Computed values

[r2SCAN+rVV10] Au(110) (Fm-3m) grown on KLuS2(10-14) (R-3m), coincidence cell 2 (remark: this method failed a lab check: work of separation): W_sep = 1.04 J m⁻²